trigonal Ti₂SiMoC₄ (P3m1), C-site N (next to 1 Si and 3 Ti), 1 in 16 / LAK (remark: doubtful: it includes the strain energy of another functional's geometry) / substitution energy: -2.6 eV
Cu3VSSe3 (R3m) / DFT (r2SCAN) / bulk modulus: 42 GPa
Ti₃Ni, (001) slab, about 8 Å thick / HISS / work function: 3.9 eV
tetragonal Ti₁₂AgIn₃ (P4/mmm), In-site Cd (site 2 of 2), 1 in 6 / DFT (r2SCAN) / lattice constant a: 4.131 Å / lattice constant c: 16.54 Å / mean distance from the doped site to its 12 nearest neighbours: 2.930 Å / change in volume per atom: -0.175 %
monoclinic Zr₆C₃O₂(110) (C2/m), 9.4 Å film / DFT (r2SCAN) / work function: 3.3 eV
tetragonal Rh₂AgZn₃ (P4/mmm) / HISS / density of states within about 0.4 eV of the Fermi level: 0.189 states/eV per atom
tetragonal Ba₃Ti₂O₆(101) (I4/mmm), 7.8 Å film / hybrid DFT (HSE06) / density of states within about 0.2 eV of the Fermi level: 0.442 states/eV per atom
rhombohedral CdPbO₃(0001) (R3̄), 10.0 Å film / hybrid DFT (HSE06) / mean distance to the nearest neighbour: 2.143 Å / distance between the film's outermost nuclei: 8.041 Å / shortest distance between two atoms: 2.103 Å